Calculated properties

compound; method; remark; result; experiment
interface between HfC and ZnO(101̄0); r2SCAN with HSE06 band edges; this method failed its lab check; "n-type barrier height -0.41 eV; p-type barrier height 2.91 eV"; -
Ag(111)/brookite-structured TiO₂(001); r2SCAN+rVV10 with HSE06 band edges; -; n-type barrier height 0.58 eV; Ag on TiO2: Schottky barrier for electrons 0.9 eV (approximate, after annealing in air at 250 C for 1 h, I-V)
I4/mcm Hf₂Si(101) on top of Pnma BiF₃(010); r2SCAN+rVV10; -; "shortest distance across the interface 1.95 angstrom; interfacial dipole -2.25 eV"; -
P4132 Mo3Al2C(100) on P6/mmm TaB2(10-12); r2SCAN+rVV10; -; "W_sep 4.49 J/m2; shortest distance across the interface 1.64 angstrom; work function of the film minus that of the substrate 0.17 eV"; -
Pa3̄ PdSb₂(110) on top of P6₃/mmc NiSb(101̄0); r2SCAN+rVV10; -; "W_sep 1.46 J/m2; shortest distance across the interface 2.50 angstrom; work function of the film minus that of the substrate -0.01 eV"; -
Pm3̄m RuAl(110) on top of P6₃/mmc BaAgSb(112̄0); r2SCAN+rVV10; this method failed a lab check: work of separation; W_sep 2.00 J/m2; -
Fd3̄m TiW(110) [bcc (110)] on top of Fm3̄m HfO₂(110); r2SCAN+rVV10; -; "shortest distance across the interface 2.12 angstrom; interfacial dipole 2.68 eV"; -
P3̄m1 Ta₂C(011̄1) on top of F4̄3m ScNiSb(110); r2SCAN+rVV10; this method failed a lab check: work of separation; W_sep 2.65 J/m2; -